First-principles data

The neutral H interstitial in In₂SeS [#44] (32-atom host supercell, chemical potentials taken from the elemental phases) was studied in LDA (remark: doubtful: it includes the strain energy of another functional's geometry), where its E_f equals 1.02 eV. A neutral He interstitial in SrPdZnGe2 [I-4m2] (25-atom cell, from the pure elements) was studied in MS-PBEl (remark: doubtful: it includes the strain energy of another functional's geometry), where its E_f equals 1.81 eV.